Computed values

ωB97X-D3(BJ) predicts that the transition state of the gas-phase protolysis Si(CH3)3(N(CH3)2) + HI → SiI(CH3)2(N(CH3)2) + CH4 (singlet pathway) has an imaginary frequency ν‡ (absolute value) of 678 cm-1 and a Hirshfeld fragment charge (first reactant) of 0.37 e.
r²SCAN+rVV10 predicts that the reaction GeCl4(g) → GeCl3* + Cl* (dissociative adsorption) at two bonded surface atoms (bare Ge and bare Ge) on otherwise H-covered Ge(110) (1.36 nm² cell) has a formed Ge-Ge bond length in the final state (FS) of 2.50 Å and an interatomic distance of the newly created Cl-Ge bond in the reaction product of 2.20 Å.
rev-vdW-DF2 gives WO3 adsorbed on W(110) (remark: this method missed its lab check) a chemisorption or physisorption energy (negative if bound) of -6.03 eV and a reaction energy of formation from solid tungsten, gaseous H2O and gaseous H2 of -2.92 eV.
PBEsol gives the band of the rock of SiH3 bonded to C (mixed with the motion of the slab's own bonds; skeletal bend at C bonded to four Si; the lower in wavenumber of 2 such; one mode per cell) at the reacting site after the step SiH4(g) → SiH3* + H* (at the two atoms of one dimer (bare Si and bare C)) on clean Si(001)-2×1 (2.4 nm² cell) (remark: not checked against measurements; the product may have lower forms) an out-of-plane IR intensity per cell of 0.1 km/mol.
HSE06-D3(BJ)//r²SCAN+rVV10 gives the ligand transfer F* + SiCl2(CH3)2 → Cl* + SiFCl(CH3)2, which hands Cl to a top Ti atom (originally bonded to 4 O and 2 F) on anatase TiO2(101) fluorinated to 10.3 F per nm² (1.16 nm² surface cell) (remark: r2SCAN+rVV10 missed its lab check on barriers) a forward activation barrier starting from the adsorbed reactant of 1.40 eV, an apparent activation barrier relative to the separated reactants of 0.92 eV and a reverse barrier from the adsorbed products of 0.81 eV.
LAK + Boltzmann transport with a constant mean free path predicts that Ni3Te2 in P21/m, No. 11 (at the r2SCAN equilibrium geometry, lattice constants ordered b < a < c) (remark: not checked against measurements) has a relative resistivity change in a transverse magnetic field (orbital effect, averaged over three axes, B times mean free path of 100 T nm) of 2.3 %, a relative resistivity change in a transverse magnetic field (orbital effect, averaged over three axes, B times mean free path of 1000 T nm) of 54 %, an orbital LMR at B × MFP = 100 T nm (mean of three axes) of 1.3 % and an orbital LMR at B × MFP = 1000 T nm (mean of three axes) of 26 %.
PBEsol predicts that Au self-diffusion along the Σ5 (310)[001] symmetrical tilt grain boundary in face-centred cubic Au (remark: the same calculation in r2SCAN missed its lab check) has a V_Au migration barrier along [001] of 0.35 eV, an Au SIA migration energy along [001] of 0.29 eV and an Au SIA migration energy along [1-30] of 0.29 eV.
B2GP-PLYP-D3(BJ)//ωB97X-D3(BJ) predicts that the gas-phase ion-pair dissociation e⁻ + SbOF3 → SbF3⁺ + O⁻ + e⁻ (remark: not checked against measurements) has a 0 K thermochemical threshold energy of 12.50 eV.
r²SCAN+rVV10 predicts that the band of the O-H stretch of hydrogen-bonded OH bonded to Si (the higher in wavenumber of 2 such; one mode per cell) at the reacting site after the step O-H* + SiMe2(NMe2)2 → O-SiMe2(NMe2)* + HNMe2 on α-cristobalite SiO2(101) with 4.9 single silanols per nm² (1.6 nm² cell) (remark: not checked against measurements; the product may have lower forms) has an out-of-plane IR intensity per cell of 0.5 km/mol.
rev-vdW-DF2//r²SCAN+rVV10 predicts that atomic H adsorbed on diamond(100)-(2×1), with one H on each dimer atom (0.99/nm² coverage) (remark: not checked against measurements) has an E_slab+ads − E_slab − E_ads,free of -0.10 eV and an Ead referenced to 0.5 H2 of 2.33 eV.
ωB97X-D3(BJ) predicts that gaseous MoH(C6H6)(NH2)(CO)2 has an electric dipole magnitude of 4.21 D.
ωB97M-V//ωB97X-D3(BJ) gives the gas-phase ion-pair formation e⁻ + RuF(NH2) → RuF⁺ + NH2⁻ + e⁻ (remark: not checked against measurements) a 0 K thermochemical threshold energy of 10.84 eV.
PBE0-D3(BJ)//ωB97X-D3(BJ) predicts that the gas-phase ion-pair formation e⁻ + Sb(vinyl)Cl2 → SbCl2⁻ + C2H3⁺ + e⁻ (remark: not checked against measurements; a ground state's spin is unsure) has a 0 K thermochemical threshold energy of 9.66 eV.
PBEsol ΔSCF on r²SCAN+rVV10 geometries gives an O atom (in CH3O2S; bonded to S, and to 2 Co of the surface) of reacted MeSO3H (split into CH3O2S (on Co) and OH (on Co)) on clean Co(0001) surface (adsorption density 1.19 nm⁻²) (remark: its lab check passed, but had no case like this; other products may be lower) a binding energy of the O 1s photoemission line (zero at the Fermi level, calibrated using one measured line) of 531.18 eV.
PBEsol gives zinc blende Al0.67Sc0.33N with La on 2.08% of the cation sites (stress-free, one quasi-random Al31Sc16LaN48 cell) (remark: not checked against measurements) a ΔE relative to wurtzite of 109.7 meV per formula unit.
r²SCAN+rVV10 predicts that the reaction Si-O + HF → Si-F + H-O of one molecule with one Si-O bond in glassy Si2N2O (product of the attack on Si with 3 O and 1 N neighbours, at one 1.63 Å bond chosen for a low-lying transition state, the departing O joined to 2 Si at 122° to the bond) (remark: a learned potential made the glass; the attacked bond doesn't fully break) has an interatomic distance from the attacked Si center to the leaving-group O of 1.94 Å, an internuclear distance r between the attacked silicon and the fluorine of the attacking molecule of 1.63 Å, a distance between the F of the molecule and the transferred H of 2.13 Å and a distance between the leaving-group oxygen and the transferring hydrogen of 0.99 Å.
scalar-relativistic ωB97M-V predicts that an isolated pair of neutral Pd and Xe atoms (lowest electronic state found, relative to the separate atoms) (remark: not checked against measurements) has an E_int at R = 0.35 Å of 9181.9 eV, an E_int at R = 0.4 Å of 6372.8 eV, an E_int at R = 0.45 Å of 4620.2 eV, an E_int at R = 0.5 Å of 3433.3 eV, an E_int at R = 0.6 Å of 1949.1 eV and an E_int at R = 0.7 Å of 1132.1 eV.
PW6B95-D3(BJ)//ωB97X-D3(BJ) predicts that an intermediate of the gas-phase oxidative addition Ru(chd)(CO)2 + HCl → RuH(chd)Cl(CO)2 (singlet, with both the old and the new bonds; chd: 1,3-cyclohexadiene) (remark: not checked against measurements) has an enthalpy at 298 K with respect to the infinitely separated reactants of -27.5 kJ mol⁻¹.
LC-ωPBE-D3(BJ)/SMD//B3LYP-D4 predicts that Si–Si bond cleavage by water in the Si cluster model SiH(SiH3)(OH)-SiH3 in the aqueous phase (microsolvated by 3 additional waters, in pure water, associative channel) (remark: this method missed its lab check; the change with temperature is unreliable) has a base-10 logarithm of the per-bond Eyring rate (s⁻¹) in neat water at 80 °C of -5.5 and a base-10 logarithm of the per-bond Eyring rate (s⁻¹) in neat water at 160 °C of -3.6.
r²SCAN-D4//ωB97X-D3(BJ) predicts that the process RuS(g) + e⁻ → Ru(g) + S⁺(g) + 2e⁻ (remark: not checked against measurements; an atom's spin-orbit lowering may be too small) has a 0 K thermochemical threshold energy of 14.74 eV.
ωB97M-V//ωB97X-D3(BJ) predicts that the gas-phase dissociative ionization e⁻ + InCl2(dmae) → InCl(dmae)⁺ + Cl + 2 e⁻ (dmae: 2-dimethylaminoethoxo) (remark: not checked against measurements) has a 0 K thermochemical threshold energy of 10.60 eV.
DD-RSH-CAM gives a rhodium-for-titanium substitution in tetragonal perovskite TiBaO3 (remark: the perfect host is probably unstable at 0 K; less sure for a partly filled d or f shell) an ε(-/2-) − Ev of 2.95 eV, an Ec − ε(-/2-) of 1.40 eV, an ε(2-/3-) − Ev of 3.58 eV and an Ec − ε(2-/3-) of 0.78 eV.
rev-vdW-DF2//r²SCAN+rVV10 predicts that H2O adsorbed on a full inhibitor layer of pivalic acid (bound by tBuCOOH + OH* → C5H9O2* + H2O; 3.3 per nm²) on amorphous HfO2 surface bearing 6.7 OH groups per nm² (1.19 nm² supercell) (remark: r2SCAN+rVV10 missed its lab check on layers' densities and losses; one patch of a glass that a learned potential made) has a molecular adsorption energy (negative if bound) of -0.68 eV.
HISS gives interstitial nitrogen in beta-Ga2O3 (spin state with total moment 1 μB for defect charge +2 and 2 μB for defect charge +1, metastable form of the defect at charge +2) (remark: the host also self-traps holes; such barriers missed their lab check, and real ones can be far lower) a classical hole-capture energy barrier from the crossing of the configuration-coordinate curves, initial charge +1 of 0.00 eV and a Marcus barrier for valence-band hole capture by the +1 charge state of 0.00 eV.
r²SCAN with semicore states predicts that an In atom (bonded to 5 O at 2.03 to 2.42 Å) in amorphous InGaZnO4 quenched at 270 K/ps (quenched structure 3, no defects) (remark: such values missed their lab check, which had only other elements; a learned potential made the glass) has a C_Q(¹¹⁵In) of 260 MHz.
DD-r²SCAN predicts that a vacant nitrogen site paired with a carbon-for-nitrogen substitution in β-Si3N4 (charge-state-specific ground-state geometry) (remark: not checked against measurements) has a minimum principal component of the elastic dipole tensor, charge state +2, Fermi level at the valence band maximum (positive for expansion) of 5.3 eV, a second-largest principal value of the elastic dipole tensor Pij at q = +2 with the Fermi level at the valence band edge (positive sign for expansion) of 14.7 eV and an elastic dipole tensor, max. principal value (q = +2, EF at VBM, > 0 for expansion) of 23.1 eV.
r²SCAN + spin-orbit coupling gives Ni3Lu2Si5 in Ibam, No. 72 (r2SCAN-relaxed structure, c < a < b) a ballistic conductance per unit area across the (001) plane of 0.361 ×10¹⁵ S/m², a ballistic conductance per unit area across the (100) plane of 0.259 ×10¹⁵ S/m², a ballistic conductance per unit area across the (010) plane of 0.329 ×10¹⁵ S/m², a ballistic conductance per unit area across the (110) plane of 0.294 ×10¹⁵ S/m², a ballistic conductance per unit area across the (101) plane of 0.335 ×10¹⁵ S/m² and a ballistic conductance per unit area across the (011) plane of 0.359 ×10¹⁵ S/m².
PBE0-D3(BJ) on r²SCAN+rVV10 geometries gives the reaction Sc-O + H2O → Sc-OH + H-O of one molecule with one Sc-O bond in glassy Sc2O3 (at one 2.11 Å bond picked for a low transition state and for a low product, with the attacked Sc bonded to 6 O, and the leaving O to 4 Sc at angles of 101°, 104° and 113° to the bond) (remark: the same calculation in r2SCAN+rVV10 missed its lab check on reaction energies; a learned potential made the glass; other bonds change too; the search is unsure in glasses with a metal; the attacked bond doesn't fully break) an overall reaction energy from the free gas molecule and guest-free glass to the product (negative if downhill) of -0.93 eV.
HSE06 on r²SCAN geometries predicts that a Ga atom (bonded to 4 O at 1.80 to 1.91 Å) in amorphous ternary oxide containing indium and gallium in a mole ratio of 1 to 5 (quenched structure 2, no defects) (remark: such values missed their lab check; a learned potential made the glass) has a ⁷¹Ga quadrupolar coupling constant C_Q of 16.7 MHz.
RPBE ΔSCF on r²SCAN+rVV10 geometries predicts that a C atom (bonded to 3 C and Ru; one of 2 alike) of intact adsorbed tricarbonyl(2,3-dimethylbutadiene)ruthenium on bare RuAl(110) surface (adsorption density 1.00 nm⁻²) (remark: its lab check passed, but had no case like this; at best metastable, as a reacted form is lower; a charge-transfer final state, so the main line may lie higher) has a binding energy of the C 1s photoemission line (zero at the Fermi level, calibrated using one measured line) of 284.63 eV.
r²SCAN + Boltzmann transport predicts that fluorite-structured PtAl2(110) with one nitrogen adatom in each surface cell (A = 148 Å² per surface cell) (remark: this method missed its lab check on pure metals) has a 1 - p (0 for a specular surface) of 0.668, an excess resistivity × film thickness per surface, thick-film limit, mean over current directions of 9.71 μΩ cm nm, a thickness-normalised excess resistivity Δρ·d for one surface of a thick film, current in the [1-10] direction of 9.28 μΩ cm nm, a thickness-normalised excess resistivity Δρ·d for one surface of a thick film, current in the [001] direction of 10.15 μΩ cm nm, a σd (diffuse scattering, per defect) of 45.0 Å² and a rise in ρd above the clean-surface value, normalised to one defect per nm² of 6.54 μΩ cm nm.
r²SCAN+rVV10 predicts that the reaction RuO4 → RuO3* + O* at a full inhibitor layer of iodoethane (bound by EtI → C2H5* + I*; 2.7 per nm²), less one molecule per cell, on clean Cu(111) surface (1.48 nm² supercell) has a Bader charge on the reacting Ru atom in the transition state of 1.45 e and a Bader charge on the reacting O atom in the transition state of -1.02 e.